Simulation summary

When Ni3Pt4Co in No. 139 is calculated with PBEsol+DMFT, the largest screened d-shell local moment in the paramagnetic phase is 1.394 μ_B, the largest instantaneous d-shell magnetic moment is 1.842 μ_B and the quasiparticle mass renormalisation is 2.042.

We ran PBEsol+DMFT on V2Mo2SeTe7 in P3m1 and found that its largest screened d-shell local moment in the paramagnetic phase is 0.769 μ_B, its largest instantaneous d-shell magnetic moment is 2.017 μ_B and its quasiparticle mass renormalisation is 1.707.

When Bi3FeRh4La2 in No. 115 is calculated with PBEsol+DMFT (remark: not the ground state), the largest screened d-shell local moment in the paramagnetic phase is 2.759 μ_B and the largest instantaneous d-shell magnetic moment is 2.905 μ_B.

We ran PBEsol+DMFT on CoLaGe3 in No. 107 (+2% (001) biaxial strain) and found that its largest screened d-shell local moment in the paramagnetic phase is 0.093 μ_B, its largest instantaneous d-shell magnetic moment is 1.381 μ_B and its quasiparticle mass renormalisation is 1.150.